DFT results

scheelite-type ScVO4 (I41/a), -1% biaxial strain in the (110) plane
functional: PET-OMAD-S (machine-learned potential)
E_strain: 0.810 meV per atom
average of the two in-plane principal stresses (tension taken as positive): -1.250 GPa

ordered Sc0.75In0.25N (Pmmm), ε_biax = +2.4% in the (010) plane, all other strains zero
functional: DFT-PBEsol
E_strain: 18.34 meV per atom
average of the two in-plane principal stresses (tension taken as positive): 10.04 GPa

ScTaO4 (scandium tantalate) (C2/c), under biaxial strain of -3.6% in the (001) plane
functional: PET-OMat-S+D3(BJ) (machine-learned potential)
E_strain: 23.82 meV per atom
average of the two in-plane principal stresses (tension taken as positive): -10.02 GPa

InBN2 (P-4m2), +1.5% uniaxial strain along [001]
functional: SevenNet-l3i5+D3(BJ) (machine-learned potential)
E_strain: 1.896 meV per atom
uniaxial stress (tension positive): 4.054 GPa

Ir4P4Te3S (R3), +1.5% biaxial strain in the (0001) plane
functional: BLYP
E_strain: 5.900 meV per atom
average of the two in-plane principal stresses (tension taken as positive): 3.226 GPa

GaAl2BP4 (P3m1), under biaxial strain of +1.5% in the (0001) plane
functional: GFN1-xTB (tight binding)
E_strain: 4.731 meV per atom
average of the two in-plane principal stresses (tension taken as positive): 2.539 GPa

HgB2C8N8 (P-3m1), under biaxial strain of -1.5% in the (0001) plane
functional: r2SCAN+D3(BJ)
E_strain: 0.938 meV per atom
average of the two in-plane principal stresses (tension taken as positive): -0.604 GPa

ordered Si0.25Ge0.75 (R3m), under biaxial strain of +1.5% in the (0001) plane
functional: rev-vdW-DF2
E_strain: 5.014 meV per atom
average of the two in-plane principal stresses (tension taken as positive): 2.244 GPa

GaAl3As3Sb (Cm), -0.5% biaxial strain in the (100) plane
functional: DFT-r2SCAN
E_strain: 0.610 meV per atom
average of the two in-plane principal stresses (tension taken as positive): -0.810 GPa

Ca3SnSe4 (P4/mmm), under biaxial strain of -0.8% in the (001) plane
functional: AM05
E_strain: 1.446 meV per atom
average of the two in-plane principal stresses (tension taken as positive): -1.132 GPa

Ba2Lu2O5 (P4/mmm), -3% biaxial strain in the (001) plane
functional: DFT-PBEsol
E_strain: 22.69 meV per atom
average of the two in-plane principal stresses (tension taken as positive): -7.205 GPa

ZrS3 (zirconium trisulfide) (P21/m), -1.5% uniaxial deformation along [010]
functional: PET-OMat-S+D3(BJ) (machine-learned potential)
E_strain: 1.905 meV per atom
uniaxial stress (tension positive): -2.051 GPa

ordered Mg0.25Cd0.75S0.75Se0.25 (P3m1), under biaxial strain of +2.4% in the (0001) plane
functional: DFT-r2SCAN
E_strain: 8.103 meV per atom
average of the two in-plane principal stresses (tension taken as positive): 2.071 GPa

NaSbSe2 (R-3m), under biaxial strain of -0.75% in the (11-20) plane
functional: MS0
E_strain: 1.039 meV per atom
average of the two in-plane principal stresses (tension taken as positive): -0.689 GPa

Cu2ZnI4 (I-42m), +1% uniaxial strain along [100]
functional: GFN1-xTB (tight binding)
E_strain: 0.198 meV per atom
uniaxial stress (tension positive): 0.193 GPa

SnGeSi6 (Pm), +2.25% shear strain between [100] and [001]
functional: DFT-PBEsol
E_strain: 1.395 meV per atom
shear component of the stress tensor: 0.908 GPa

ordered Ta0.5Nb0.5SiC2 (P3m1), under biaxial strain of -3% in the (10-10) plane
functional: DFT-PBEsol
E_strain: 30.49 meV per atom
average of the two in-plane principal stresses (tension taken as positive): -13.86 GPa

hexagonal tungsten disilicide (P6222), +1% uniaxial deformation along [1-100]
functional: DFT (LDA)
E_strain: 1.563 meV per atom
uniaxial stress (tension positive): 3.857 GPa

AlB2PAs2 (Imm2), +3.6% uniaxial strain along [010], other dimensions held
functional: DFT-r2SCAN
E_strain: 15.43 meV per atom
uniaxial stress (tension positive): 8.484 GPa

ordered In0.75Ga0.25P0.25Sb0.75 (Pm), shear strain of +1.5% between the [001] and [010] directions
functional: SevenNet-l3i5 (machine-learned potential)
E_strain: 0.393 meV per atom
shear component of the stress tensor: 0.260 GPa

B3As2Sb (Imm2), under biaxial strain of +2.4% in the (010) plane
functional: PET-OMat-S (machine-learned potential)
E_strain: 15.26 meV per atom
average of the two in-plane principal stresses (tension taken as positive): 6.334 GPa

Al3PAsSb (P3m1), +2.4% biaxial strain in the (11-20) plane
functional: PET-OMat-S (machine-learned potential)
E_strain: 11.40 meV per atom
average of the two in-plane principal stresses (tension taken as positive): 3.003 GPa

low-pressure magnesium boron nitride, under biaxial strain of +0.5% in the (11-20) plane
functional: DFT-r2SCAN
E_strain: 0.327 meV per atom
average of the two in-plane principal stresses (tension taken as positive): 0.997 GPa

BeZn3Te4 (P-43m), +1.5% biaxial strain in the (111) plane
functional: DFT-r2SCAN
E_strain: 4.203 meV per atom
average of the two in-plane principal stresses (tension taken as positive): 1.618 GPa